crystal, space group, system, method, remark, result
Ga4Al2PAs5, R3, "substitutional Sb on the P site, site fraction 1/4", rVV10, -, theoretical largest eigenvalue gap in the neighborhood of the Fermi level 0.672 eV; theoretical HOMO-LUMO gap 0.672 eV
CsIF6, R-3, "(11-20) surface, 4.1 Å film", HLE16, -, E_vac − E_VBM 9.98 eV
Sc2InN3, P4/nmm, -, HSE06, -, theoretical bandgap 1.28 eV
Ti6CuGa2, P-62m, -, PBEsol, without LO-TO splitting, highest phonon wavenumber at q = 0 (without LO–TO splitting) 289 cm⁻¹
Zr3NbC2N2, P-6m2, "substitutional W on the Nb site, site fraction 1/4", r²SCAN+SOC, doubtful: it includes the strain energy of another functional's geometry, substitutional energy 1.21 eV
Sr2Pd2Al, Fdd2, "(1 0 0)-oriented surface, 10.2 Å slab", PET-OMAD-S (machine-learned potential), -, γ_surf 0.85 J m-2
CoO2, -, sheet, r2SCAN, -, cell parameter a 2.776 Å; distance between the outermost atomic planes 1.863 Å
ordered Mg0.5Cd0.5S0.25Te0.75, Cm, "(0 1 0)-oriented surface, 8.9 Å slab", r2SCAN, -, E_vac − E_VBM 5.94 eV
ordered Mn3Si0.5Ge0.5, P4/mmm, -, PBEsol, doubtful, cell volume per atom 11.1 Å^3/atom
NaRhS2, P-3m1, "(10-10)-oriented surface, 9.3 Å slab", HSE12s, -, theoretical bandgap 1.32 eV
Hf2TiSe4Te2, Cm, "sheet, 2L", r²SCAN+D3(BJ), -, cleaving energy 0.37 J m-2
MgY2Pd3Al4, P-4m2, -, r2SCAN, -, cell parameter a 4.112 Å; lattice parameter c 11.27 Å
ScCu2O4, I41/a, "neutral He interstitial, 28-atom cell", r2SCAN, -, max. displacement of host atoms 0.333 Å
CdMn2Br6, P-31m, "sheet, 1 ML", rVV10, doubtful, hole conductivity effective mass (directional harmonic mean) 1.047 m0
CaMg3O8, R-3, -, r2SCAN, -, cell volume per atom 10.2 Å^3/atom
Mn2CoFe3, P-3m1, -, rSCAN, doubtful: it includes the strain energy of another functional's geometry, mixing energy relative to CoFe and MnFe in the Pm-3m structure -59.72 meV atom⁻¹
CoPt2Ni3, Cm, "(010) surface, 7.9 Å film", HISS, doubtful: it includes the strain energy of another functional's geometry, γ_surf 1.92 J m-2
BaPdRhGe2, I-4m2, "substitutional In on the Pd site, site fraction 1/5", HSE06, -, substitutional energy 1.84 eV
ZrWMo2S8, P-6m2, "Fe substituting for Mo, 1 in 6", PBEsol, doubtful: it includes the strain energy of another functional's geometry, substitutional energy 2.94 eV
NbTi2SiC4, P3m1, "(11-20) surface, 4.9 Å film", PET-OMAD-S (machine-learned potential), -, γ_surf 2.00 J m-2
Ca3Mg2Al7, C2/m, "(1 0 0)-oriented surface, 9.2 Å slab", LDA, doubtful: it includes the strain energy of another functional's geometry, γ_surf 0.96 J m-2
Ca2RhAl3, R-3m, "neutral Al monovacancy, cell size N_atoms = 24", HISS, -, "near-Fermi-level density of states (DOS, window half-width ≈ 0.4 eV) 0.390 states/eV per atom"
Ta6VFe, I4/mmm, "(1 0 0)-oriented surface, 6.7 Å slab", HSE06, doubtful: it includes the strain energy of another functional's geometry, γ_surf 2.86 J m-2
theta-TaN, P-6m2, -, AM05, -, "near-Fermi-level density of states (DOS, window half-width ≈ 0.4 eV) 0.066 states/eV per atom"
Pb3SSe2, P-1, "substitutional As on the Se site (site 1 of 2), site fraction 1/8", r²SCAN+rVV10+SOC, doubtful, substitutional energy 1.42 eV
Ba3Ti2PbO9, Amm2, "neutral Pb self-interstitial, cell size N_atoms = 30", HSE06, doubtful, net spin magnetic moment per cell 0.500 μB; highest spin moment of any atom 0.078 μB
Zr2In, P63/mmc, -, PBEsol, -, elastic constant C33 210.0 GPa; elastic constant C44 47.32 GPa; νH 0.296; vL (polycrystal) 4.811 km s⁻¹; aggregate shear-wave velocity VS 2.590 km s⁻¹; Debye temperature from elastic constants 309.0 K
Hf5Ti2C7, P-1, "neutral C self-interstitial, cell size N_atoms = 42", r2SCAN, -, "near-Fermi-level density of states (DOS, window half-width ≈ 0.4 eV) 0.148 states/eV per atom"
NiAl8, I4/mmm, "substitutional Sn on the Al site (next to 11 Al and 1 Ni), site fraction 1/24", r2SCAN, -, "near-Fermi-level density of states (DOS, window half-width ≈ 0.4 eV) 0.379 states/eV per atom"
Sr6AgMg, Fmmm, -, r2SCAN, -, "near-Fermi-level density of states (DOS, window half-width ≈ 0.4 eV) 1.000 states/eV per atom"
TaAsTe, Immm, "(0 0 1)-oriented surface, 12.9 Å slab", PBEsol, -, γ_surf 1.25 J m-2
Fe2Co4CGe2, I4/mmm, -, PBEsol, -, lowest optical phonon frequency at Γ (imaginary shown as negative) 20.95 cm⁻¹